First-principles data

Ta segregated at the Σ9 (114)[1-10] symmetric tilt grain boundary in fcc Rh, 1.23 nm² per solute atom | DFT-r2SCAN (remark: this method missed its lab check) | impurity segregation energy from substitutional solution in bulk rhodium, energetically most favourable site (negative if bound) -0.41 eV